Computed values

compound & symmetry & functional & result \\
\hline
Si7As & No. 215 & r²SCAN & r2SCAN resistivity of a square wire of width 8 nm at 300 K 53.0 micro-ohm cm \\
K2H & No. 164 & r²SCAN & r2SCAN resistivity of a square wire of width 8 nm at 300 K 29.7 micro-ohm cm \\
LaRuSi2 & No. 11 & r²SCAN & r2SCAN resistivity of a square wire of width 8 nm at 300 K 58.2 micro-ohm cm \\
LaNiAl4Ge2 & No. 166 & r²SCAN & r2SCAN resistivity of a square wire of width 8 nm at 300 K 41.7 micro-ohm cm \\
BaIrAs & No. 198 & r²SCAN & r2SCAN resistivity of a square wire of width 8 nm at 300 K 92.2 micro-ohm cm \\
AcNiGe3 & I4mm & r²SCAN & r2SCAN resistivity of a square wire of width 8 nm at 300 K 24.8 micro-ohm cm \\
CaLa2Si2Te2 & No. 166 & r²SCAN & r2SCAN resistivity of a square wire of width 8 nm at 300 K 52.5 micro-ohm cm \\
Y3InH4 & No. 123 & r²SCAN & r2SCAN resistivity of a square wire of width 8 nm at 300 K 34.6 micro-ohm cm \\
Ti2CuAl5 & No. 123 & r²SCAN & r2SCAN resistivity of a square wire of width 8 nm at 300 K 20.5 micro-ohm cm; charge-carrier thermal conductivity κe (300 K) 87 W m-1 K-1 \\
B2 ThSe & - & r²SCAN & r2SCAN resistivity of a square wire of width 8 nm at 300 K 11.2 micro-ohm cm \\
fluorite-type PtSn2 & Fm-3m & r²SCAN & r2SCAN resistivity of a square wire of width 8 nm at 300 K 23.0 micro-ohm cm \\
AlB2-type ScB2 & - & r²SCAN & r2SCAN resistivity of a square wire of width 8 nm at 300 K 20.0 micro-ohm cm \\
PdRhO2 & No. 194 & r²SCAN & r2SCAN resistivity of a square wire of width 8 nm at 300 K 17.5 micro-ohm cm \\
Sc3AlCl3 & Pm-3m & r²SCAN & r2SCAN resistivity of a square wire of width 8 nm at 300 K 71.3 micro-ohm cm \\
YZn2 & Imma & r²SCAN & r2SCAN resistivity of a square wire of width 8 nm at 300 K 35.9 micro-ohm cm \\
YMgCdIn & No. 216 & r²SCAN & r2SCAN resistivity of a square wire of width 8 nm at 300 K 42.7 micro-ohm cm \\
Mg2Be2As3 & No. 166 & r²SCAN & r2SCAN resistivity of a square wire of width 8 nm at 300 K 61.1 micro-ohm cm \\
Y2PS & No. 166 & r²SCAN & r2SCAN resistivity of a square wire of width 8 nm at 300 K 34.7 micro-ohm cm \\
ThSbAs & P4/nmm & r²SCAN & r2SCAN resistivity of a square wire of width 8 nm at 300 K 38.6 micro-ohm cm \\
LiYTl2 & No. 225 & r²SCAN & r2SCAN resistivity of a square wire of width 8 nm at 300 K 33.9 micro-ohm cm \\
La3TlN & No. 221 & r²SCAN & r2SCAN resistivity of a square wire of width 8 nm at 300 K 59.0 micro-ohm cm \\
Ba2NiRhN2 & No. 47 & r²SCAN & r2SCAN resistivity of a square wire of width 8 nm at 300 K 8.0 micro-ohm cm \\
C15 MgZn2 & Fd-3m & r²SCAN & r2SCAN resistivity of a square wire of width 8 nm at 300 K 27.3 micro-ohm cm \\
BaInGa3 & No. 107 & r²SCAN & r2SCAN resistivity of a square wire of width 8 nm at 300 K 41.0 micro-ohm cm \\
K2SrCu & No. 166 & r²SCAN & r2SCAN resistivity of a square wire of width 8 nm at 300 K 25.3 micro-ohm cm \\
Li2RhAl & No. 216 & r²SCAN & r2SCAN resistivity of a square wire of width 8 nm at 300 K 21.1 micro-ohm cm \\
LiYCu2Al2 & Cmmm & r²SCAN & r2SCAN resistivity of a square wire of width 8 nm at 300 K 22.6 micro-ohm cm \\
LiZr3N4 & No. 221 & r²SCAN & r2SCAN resistivity of a square wire of width 8 nm at 300 K 31.3 micro-ohm cm \\
BaIn4 & No. 139 & r²SCAN & r2SCAN resistivity of a square wire of width 8 nm at 300 K 54.7 micro-ohm cm \\
CoPtBe2 & No. 225 & r²SCAN & r2SCAN resistivity of a square wire of width 8 nm at 300 K 12.7 micro-ohm cm \\
ZrTaTcOs & F-43m & r²SCAN & r2SCAN resistivity of a square wire of width 8 nm at 300 K 32.4 micro-ohm cm \\
InTaS2 & No. 187 & r²SCAN & r2SCAN resistivity of a square wire of width 8 nm at 300 K 55.3 micro-ohm cm \\